Computed values

[HSE06-D3(BJ)//r²SCAN+rVV10] methylated amorphous SiO2 (a model of SiOCH), with 2.8 Si-CH3 and 1.4 OH per nm², Ge2H6 adsorbed, 1.45 nm² cell (remark: not checked against measurements; one patch of a glass that a learned potential made; the slab may have a lower form): molecular adsorption energy (negative if bound) = -0.60 eV
[ωB97M-V//r²SCAN+rVV10] amorphous Si₃N₄ with 4.3 NH₂ and 4.3 NH per 100 Å² of surface, p-toluidine adsorbed, 1.16 nm² cell (remark: not checked against measurements; one patch of a glass that a learned potential made; the slab has a lower form): molecular adsorption energy (negative if bound) = -0.95 eV
[ωB97M-V//r²SCAN+rVV10] non-crystalline Al₂O₃ with 7.2 surface OH groups per square nanometer, tetrakis(dimethylamido)hafnium adsorbed on a full inhibitor layer of acetylacetone (enol) (bound by Hacac + OH* → C5H7O2* + H2O; 3.6 per nm²), less one molecule per cell,, 1.11 nm² cell (remark: not checked against measurements; one patch of a glass that a learned potential made; the slab has a lower form): molecular adsorption energy (negative if bound) = -0.97 eV
[r²SCAN+rVV10] clean (110) facet of W, WCl5 adsorbed on a full inhibitor layer of acetylacetone (enol) (bound by Hacac → C5H7O2* + ½ H2; 2.7 per nm²), 1.48 nm² cell (remark: not checked against measurements; the adsorbed precursor is ionized, so this holds only at about one per cell): molecular adsorption energy (negative if bound) = -1.08 eV
[rev-vdW-DF2//r²SCAN+rVV10] native copper oxide modeled as Cu₂O(100) with 5.6 bridging OH nm⁻², Mo(CO)6 adsorbed, 1.43 nm² cell (remark: not checked against measurements): molecular adsorption energy (negative if bound) = -0.40 eV
[optB88-vdW//r²SCAN+rVV10] clean (0001) facet of Ru, (1,3-cyclohexadiene)(p-cymene)ruthenium adsorbed on a full inhibitor layer of acetic acid (bound by AcOH → C2H3O2* + ½ H2; 7.6 per nm²), less one molecule per cell,, 1.57 nm² cell (remark: not checked against measurements): molecular adsorption energy (negative if bound) = -0.73 eV
[rev-vdW-DF2//r²SCAN+rVV10] non-crystalline HfO₂ with 6.7 surface OH groups per square nanometer, H2 adsorbed on a full inhibitor layer of trimethoxy(propyl)silane (bound by Si(nPr)(OMe)3 + H* → SiC5H13O2* + CH4O; 2.5 per nm²), 1.19 nm² cell (remark: r2SCAN+rVV10 missed its lab check on layers' densities and losses; one patch of a glass that a learned potential made; the reference surface relaxed to a lower form): molecular adsorption energy (negative if bound) = -0.05 eV
[RPBE//r²SCAN+rVV10] bare Cu(111), 1,3-diisopropylimidazol-2-ylidene adsorbed, 1.48 nm² cell (remark: not checked against measurements): molecular adsorption energy (negative if bound) = -0.31 eV
[rev-vdW-DF2//r²SCAN+rVV10] clean (110) facet of Mo, Mo(CO)6 adsorbed on a full inhibitor layer of benzotriazole (bound by benzotriazole → C6H5N3*; 2.0 per nm²), less one molecule per cell,, 1.54 nm² cell (remark: not checked against measurements; the adsorbed molecule has taken so much charge that it has all but reacted): molecular adsorption energy (negative if bound) = -4.81 eV